Simulation summary

HSE06 hybrid DFT predicts that Cu<sub>2</sub>AuInTiSe<sub>4</sub> (P-42m, no. 111) has a volume of 26 Å³/atom.
MACE-MPA-0 (machine-learned potential) gives Y<sub>2</sub>HfScZn<sub>12</sub> (P-6m2, no. 187) a formation energy of -0.3 eV/atom.
r2SCAN meta-GGA gives MgCo<sub>2</sub>F<sub>6</sub> (P-31m, no. 162) (remark: doubtful: it relaxed to a cell whose proportions differ from the given one's by over 8%) a magnetic moment of 0.7 μB/atom.
SevenNet-0 (machine-learned potential) gives Y<sub>2</sub>Pd<sub>12</sub>BiAs (I4/mmm, no. 139) a lowest optical phonon at the zone centre (negative if imaginary) of -48.33 cm⁻¹.
GGA-PBEsol predicts that Zn3Ga2Se6 (R3) (-1% biaxial strain in the (10-10) plane) has a volume of 23 Å³/atom.
MVS predicts that Pd<sub>3</sub>Co<sub>2</sub>In<sub>2</sub> (C2/m, no. 12) ((100) in-plane biaxial strain of +1.5%) (remark: doubtful: the average over energy may be far from the value at the Fermi level itself, and can even change the other way) has a density of states within about 0.2 eV of the Fermi level of 0.747 states/eV per atom.
MGGAC gives GaAl<sub>4</sub>BP<sub>6</sub> (P3m1, no. 156) a hole mass (harmonic mean over directions) of 0.414 m_e.
r2SCAN meta-GGA predicts that chalcopyrite cadmium silicon arsenide (under uniaxial strain of +1% in the [001] direction) has a hole mass (harmonic mean over directions) of 0.162 m_e, an energy relative to the unstrained cell of 0.345 meV/atom and a uniaxial stress, positive in tension of 0.515 GPa.